rutile TiO2 supercell (8 formula units) containing 1 oxygen vacancy and 2 Sc substituting for Ti, lowest arrangement found, (110) film clamped to the lattice of RuO2, space group Imm2, the ideal rutile cell's axes a ≤ b by r2SCAN+rVV10 (remark: this method missed its lab check; for one orientation of the dopants; r2SCAN+rVV10 missed a lab check of how strain shifts anatase's soft mode; undoped rutile TiO2 comes out much too soft) => soft-mode frequency along the a axis 272 cm-1, soft-mode frequency along the b axis 272 cm-1, soft-mode frequency (E ∥ c) 98 cm-1, a-axis soft-mode contribution normalized to the a-axis ionic dielectric constant 0.17, fraction of the b-axis ionic permittivity due to the soft mode 0.17, soft-mode fraction of the ionic dielectric tensor component ε_ion,cc 0.18
Ga-substituted 3C-SiC (F-43m) at a doping level of 3.0×10²¹ atoms/cm³ (6.25% of Si lattice positions), periodic array of neutral dopants, at the undoped r2SCAN lattice, no spin-orbit coupling by LAK on r2SCAN geometries (remark: the same calculation in HSE06 missed its lab check) => calculated bandgap shift upon doping, measured between the host-like band edges -0.018 eV
gaseous Pt(PF3), name: (trifluorophosphine)platinum by ωB97M-V//ωB97X-D3(BJ) => Pt 6s character of the excess-electron orbital in the relaxed anion 51 %, P 3s character of the excess-electron orbital in the relaxed anion 16 %, Pt 5d character of the excess-electron orbital in the relaxed anion 7 %, excess-electron orbital weight outside the occupied free-atom shells (relaxed anion) 21 %, root-mean-square orbital radius r_rms of the excess electron (relaxed anion) 2.1 Å
a bilayer of GaSe-type Ga2SSe (Se-Ga-Ga-S from the bottom) on H-MoTe2 sliding from AbA BaaB to AbA CbbC stacking, sites lettered from the bottom, anions in capitals, strained to a common lattice by LDA (remark: not checked against measurements) => peak interlayer shear stress (out of AbA BaaB stacking) 547 MPa